First-principles data

wurtzite ZnO, Vac_Zn-Cu_Zn, charge 0, spin 3/2, about C1 symmetry, nucleus: O with 1 Cu at 1.82 Å and 2 Zn at 1.95 Å, 1.82 Å from the atom with the most spin / HSE06 (remark: sensitive to the k-mesh) / ¹⁷O A-tensor eigenvalue of smallest magnitude 4.92 MHz / ¹⁷O A-tensor eigenvalue of intermediate magnitude 11.3 MHz / ¹⁷O principal hyperfine coupling constant (largest in magnitude) -52.9 MHz / core-polarization contribution to the ¹⁷O isotropic hyperfine coupling constant 20.6 MHz
monoclinic HfO2 (P21/c), Vac_O-La_Hf, charge 0, spin 1/2, on the O site with 3 Hf at a mean 2.08 Å, about C1 symmetry, nucleus: O with 3 Hf at 2.08 to 2.13 Å and 1 La at 3.13 Å, 2.13 Å from the atom with the most spin / HSE06 / ¹⁷O A-tensor eigenvalue of smallest magnitude -5.70 MHz / ¹⁷O A-tensor eigenvalue of intermediate magnitude -5.86 MHz / ¹⁷O principal hyperfine coupling constant (largest in magnitude) -12.2 MHz / core-polarization contribution to the ¹⁷O isotropic hyperfine coupling constant 1.38 MHz
low quartz (SiO2), H_i-C_Si, charge 0, spin 1/2, about C1 symmetry, nucleus: O with 1 C at 1.38 Å and 1 Si at 1.65 Å, 1.38 Å from the atom with the most spin / HSE06 (remark: this charge is never the stable one) / ¹⁷O A-tensor eigenvalue of smallest magnitude 4.35 MHz / ¹⁷O A-tensor eigenvalue of intermediate magnitude 4.98 MHz / ¹⁷O principal hyperfine coupling constant (largest in magnitude) -43.5 MHz / core-polarization contribution to the ¹⁷O isotropic hyperfine coupling constant 11.5 MHz
corundum (Al2O3), O_i-O_i, charge +2, spin 1, about C1 symmetry, nucleus: O with 4 Al at 1.84 to 2.03 Å, 5.64 Å from the atom with the most spin / HSE06 / ¹⁷O A-tensor eigenvalue of smallest magnitude -3.65 MHz / ¹⁷O A-tensor eigenvalue of intermediate magnitude -3.69 MHz / ¹⁷O principal hyperfine coupling constant (largest in magnitude) -21.6 MHz / core-polarization contribution to the ¹⁷O isotropic hyperfine coupling constant 4.78 MHz
monoclinic ZnGaInO4 (P2/m), Ag_Ga defect, Ga and Zn ordered in rows, charge +1, spin 1/2, about Cs symmetry, nucleus: O with 1 Ag at 1.97 Å and 3 In at 2.23 to 2.37 Å, 3.09 Å from the atom with the most spin / HSE06 / ¹⁷O A-tensor eigenvalue of smallest magnitude -1.94 MHz / ¹⁷O A-tensor eigenvalue of intermediate magnitude 5.76 MHz / ¹⁷O principal hyperfine coupling constant (largest in magnitude) -13.9 MHz / core-polarization contribution to the ¹⁷O isotropic hyperfine coupling constant 0.84 MHz
monoclinic Ga2O3, Vac_Ga defect, charge -1, spin 1, on the Ga site with 4 O at a mean 1.84 Å, about C2h symmetry, nucleus: O with 2 Ga at 1.97 to 1.98 Å, with the most spin, mean of 2 alike / HSE06 / ¹⁷O A-tensor eigenvalue of smallest magnitude 43.4 MHz / ¹⁷O A-tensor eigenvalue of intermediate magnitude 44.6 MHz / ¹⁷O principal hyperfine coupling constant (largest in magnitude) -159 MHz / core-polarization contribution to the ¹⁷O isotropic hyperfine coupling constant 58.0 MHz
HfZrO4 (Pc), Ti on Hf's site, polar orthorhombic phase, Hf and Zr in alternate (001) planes, charge -2, spin 1, about C1 symmetry, nucleus: O with 2 Zr at 2.11 to 2.18 Å, 1 Hf at 2.18 Å and 1 Ti at 2.19 Å, 2.19 Å from the atom with the most spin / HSE06 / ¹⁷O A-tensor eigenvalue of smallest magnitude 1.36 MHz / ¹⁷O A-tensor eigenvalue of intermediate magnitude 2.00 MHz / ¹⁷O principal hyperfine coupling constant (largest in magnitude) 3.21 MHz / core-polarization contribution to the ¹⁷O isotropic hyperfine coupling constant 0.21 MHz